DFT results

Sn<sub>4</sub>CuAgNiCo [Pm], 2/2 SL by DFT (PBEsol) → mean Ni–neighbor distance (8 nearest neighbors) 2.604 Å, mean Co–neighbor distance (8 nearest neighbors) 2.584 Å